Computed values

MoCu (R-3m); PET-OMat-S (machine-learned potential); formation energy per atom 0.34 eV per atom
tetragonal bismuth iridium cobalt oxide (Bi2IrCoO6) (P4mm); rev-vdW-DF2; formation energy per atom -0.97 eV per atom